Q: What does r2SCAN meta-GGA give for ScFeZn [Imma]?
A: The principal EFG component Vzz at the Zn site is -4.74 ×10²¹ V/m², the Zn-site field-gradient asymmetry parameter is 0.47, the magnitude of the Zn quadrupole coupling constant is 14.0 MHz and the position of the highest-frequency peak in the zinc NQR spectrum is 4.03 MHz.

Task: estimate the r2SCAN meta-GGA result for Ca2NAt [R-3m].
Answer: principal EFG component Vzz at the Ca site 2.20 ×10²¹ V/m², Ca-site field-gradient asymmetry parameter 0.00, magnitude of the Ca quadrupole coupling constant 2.17 MHz, position of the highest-frequency peak in the calcium NQR spectrum 0.466 MHz, principal EFG component Vzz at the N site 0.68 ×10²¹ V/m² and N-site field-gradient asymmetry parameter 0.00

Task: estimate the r2SCAN meta-GGA result for tetragonal Ir2FeAl [P4/mmm].
Answer: principal EFG component Vzz at the Fe site -0.69 ×10²¹ V/m², Fe-site field-gradient asymmetry parameter 0.00, principal EFG component Vzz at the Al site -0.44 ×10²¹ V/m², Al-site field-gradient asymmetry parameter 0.00, magnitude of the Al quadrupole coupling constant 1.57 MHz and position of the highest-frequency peak in the aluminum NQR spectrum 0.471 MHz

Q: What does r2SCAN meta-GGA give for rhombohedral AcWN3 [R3c]?
A: The principal EFG component Vzz at the Ac site is 2.27 ×10²¹ V/m², the Ac-site field-gradient asymmetry parameter is 0.00, the principal EFG component Vzz at the W site is 15.2 ×10²¹ V/m², the W-site field-gradient asymmetry parameter is 0.00, the principal EFG component Vzz at the N site is -1.13 ×10²¹ V/m² and the N-site field-gradient asymmetry parameter is 0.55.

Q: What does r2SCAN+rVV10 give for monoclinic CaSnSiS4 [P2_1/m]?
A: The principal EFG component Vzz at the Si site is -1.59 ×10²¹ V/m² and the Si-site field-gradient asymmetry parameter is 0.29.

Task: estimate the r2SCAN meta-GGA result for hexagonal YAuSn [P6_3mc].
Answer: principal EFG component Vzz at the Y site 0.30 ×10²¹ V/m², Y-site field-gradient asymmetry parameter 0.00, principal EFG component Vzz at the Sn site 9.51 ×10²¹ V/m² and Sn-site field-gradient asymmetry parameter 0.00

Task: estimate the r2SCAN meta-GGA result for rhombohedral Ti3Fe8Si [R3m].
Answer: principal EFG component Vzz at the Si site -0.38 ×10²¹ V/m² and Si-site field-gradient asymmetry parameter 0.00

Task: estimate the r2SCAN meta-GGA result for FePt5Cu4 [P4/mmm].
Answer: principal EFG component Vzz at the Fe site 1.41 ×10²¹ V/m² and Fe-site field-gradient asymmetry parameter 0.00

Q: What does r2SCAN+rVV10 give for monoclinic NiMnSe4 [P2/m]?
A: The principal EFG component Vzz at the Mn site is 0.80 ×10²¹ V/m², the Mn-site field-gradient asymmetry parameter is 0.79, the magnitude of the Mn quadrupole coupling constant is 6.37 MHz and the position of the highest-frequency peak in the manganese NQR spectrum is 1.74 MHz.

Q: What does r2SCAN+rVV10 give for PbBiBS4 [P21]?
A: The principal EFG component Vzz at the B site is 2.74 ×10²¹ V/m², the B-site field-gradient asymmetry parameter is 0.05, the magnitude of the B quadrupole coupling constant is 2.69 MHz and the position of the highest-frequency peak in the boron NQR spectrum is 1.34 MHz.

Task: estimate the r2SCAN+U+rVV10 result for monoclinic C6H12CaMnO12 [C2/c].
Answer: principal EFG component Vzz at the Ca site -1.55 ×10²¹ V/m², Ca-site field-gradient asymmetry parameter 0.60, magnitude of the Ca quadrupole coupling constant 1.53 MHz, position of the highest-frequency peak in the calcium NQR spectrum 0.316 MHz, principal EFG component Vzz at the Mn site -2.91 ×10²¹ V/m² and Mn-site field-gradient asymmetry parameter 0.84

Task: estimate the r2SCAN meta-GGA result for orthorhombic CaRu4Si2 [Cmmm].
Answer: principal EFG component Vzz at the Ca site -2.42 ×10²¹ V/m², Ca-site field-gradient asymmetry parameter 0.05, magnitude of the Ca quadrupole coupling constant 2.39 MHz, position of the highest-frequency peak in the calcium NQR spectrum 0.512 MHz, principal EFG component Vzz at the Si site -0.36 ×10²¹ V/m² and Si-site field-gradient asymmetry parameter 0.57